Simulation summary

Task: estimate the OFR2 result for a Ga<sub>Ge</sub> center (3-fold site) in Ge<sub>2</sub>N<sub>4</sub>Zr in R3m, no. 160 (on 1 of 8 sublattice sites) (remark: doubtful: it includes the strain energy of another functional's geometry).
Answer: substitution energy 0.36 eV

Q: What does r²SCAN give for the CaCuGa<sub>2</sub>Pt (100) surface in P4/nmm, no. 129 (8.5 Å thick)?
A: The mean distance to the nearest neighbour is 2.548 Å, the distance between the film's outermost nuclei is 7.045 Å and the shortest distance between two atoms is 2.412 Å.

Task: estimate the PBEsol result for a neutral Ta<sub>Al</sub> center in Al<sub>2</sub>C<sub>4</sub>Ta<sub>5</sub>Ti in P-3m1, no. 164 (48-atom cell, chemical potentials of the pure elements).
Answer: defect formation energy 1.45 eV

Task: estimate the r²SCAN+D4 result for the Al<sub>3</sub>InP<sub>4</sub> (010) surface in Cm, no. 8 (9.8 Å thick).
Answer: electron affinity 3.77 eV

Q: What does MVS give for a neutral V<sub>Pt</sub> center in MgPdPt<sub>4</sub>Sb in P4/mmm, no. 123 (28 atoms per supercell)?
A: The density of states within about 0.4 eV of the Fermi level is 0.375 states/eV per atom.

Q: What does r²SCAN give for Al<sub>2</sub>Cu<sub>2</sub>IrPtZr<sub>2</sub> in P-4m2, no. 115?
A: The lattice constant a is 4.461 Å, the lattice constant c is 6.320 Å, the density is 9.914 g/cm³, the mean distance to the nearest neighbour is 2.725 Å and the mean distance from Ir to its 8 nearest neighbours is 2.722 Å.

Q: What does HSE06 give for a neutral As-on-P antisite (next to 3 Al and 1 In) in InAl2P2As in Cm (36-atom cell)?
A: The theoretical widest gap near the Fermi level is 2.184 eV and the theoretical gap between filled and empty levels is 2.184 eV.

Q: What does BEEF-vdW give for the CoNi<sub>2</sub> (001) surface in I4<sub>1</sub>/amd, no. 141 (20.7 Å thick) (remark: doubtful: it includes the strain energy of another functional's geometry)?
A: The surface energy is 2.38 J/m2.

Q: What does PBEsol give for the O<sub>3</sub>SiV (001) surface in C2/c, no. 15 (7.4 Å thick) (remark: not the ground state)?
A: The largest spin moment on one atom is 1.952 μB.

Task: estimate the optPBE-vdW result for IrPTe in P21/c.
Answer: lowest optical phonon at the zone centre (negative if imaginary) 96.49 cm⁻¹

Task: estimate the LDA result for the AgCa<sub>2</sub>Mg<sub>3</sub> (10-10) surface in P6<sub>3</sub>/mmc, no. 194 (15.8 Å thick).
Answer: density of states within about 0.2 eV of the Fermi level 0.749 states/eV per atom

Task: estimate the r²SCAN+rVV10 result for a Nb<sub>W</sub> center in h-ditungsten trinitride (on 1 of 16 sublattice sites).
Answer: density of states within about 0.4 eV of the Fermi level 0.354 states/eV per atom

Q: What does r²SCAN give for a neutral C<sub>i</sub> center in CuGaSi<sub>2</sub>Sr in I-4m2, no. 119 (25-atom cell, chemical potentials of the pure elements)?
A: The defect formation energy is 2.04 eV.

Task: estimate the mBEEF result for SrNi4O8 in R-3m (remark: doubtful: it includes the strain energy of another functional's geometry).
Answer: energy of formation -1.42 eV/atom

Q: What does r²SCAN+D3(BJ) give for a neutral V<sub>Cs</sub> center (site 2 of 2) in Cs<sub>2</sub>GeSe<sub>4</sub> in P-1, no. 2 (28-atom cell, chemical potentials of the pure elements) (remark: doubtful: it includes the strain energy of another functional's geometry)?
A: The defect formation energy is 4.15 eV.

Task: estimate the r²SCAN result for the AlMnPt<sub>2</sub> (110) surface in P4/mmm, no. 123 (4.0 Å thick) (remark: not the ground state).
Answer: work function 4.72 eV

Task: estimate the mTASK result for the As<sub>2</sub>Ca (010) surface in Pnma, no. 62 (9.4 Å thick).
Answer: ionization energy 3.67 eV

Task: estimate the MACE-MPA-0 (machine-learned potential) result for AlNV<sub>3</sub> in Cmcm, no. 63.
Answer: volume 12.1 Å³/atom

Task: estimate the r²SCAN+D3(BJ) result for a sheet of kermesite (Sb2OS2) in P-1 (2 layers).
Answer: cleavage energy 0.42 J/m2

Task: estimate the r²SCAN result for a neutral O<sub>i</sub> center in Ag<sub>3</sub>Bi<sub>3</sub>GaS<sub>8</sub> in R-3m, no. 166 (30-atom cell, chemical potentials of the pure elements).
Answer: defect formation energy -0.61 eV

Q: What does BEEF-vdW give for the Fe<sub>2</sub>Ni<sub>7</sub> (0001) surface in P-31m, no. 162 (18.1 Å thick)?
A: The density of states within about 0.2 eV of the Fermi level is 1.044 states/eV per atom, the spin polarisation near the Fermi level is -71.10 % and the largest spin moment on one atom is 2.698 μB.

Q: What does r²SCAN give for As<sub>5</sub>B<sub>4</sub>In<sub>2</sub>Sb in Cm, no. 8?
A: The volume is 19.8 Å³/atom.

Task: estimate the PBEsol result for the AsNaS<sub>2</sub> (001) surface in C2/c, no. 15 (5.5 Å thick).
Answer: electron affinity 4.25 eV

Q: What does r²SCAN give for the (11-20) surface of Ru2CoAg in P3m1 (8.1 Å film)?
A: The density of states within about 0.2 eV of the Fermi level is 0.766 states/eV per atom, the spin polarisation near the Fermi level is -11.94 % and the largest spin moment on one atom is 2.125 μB.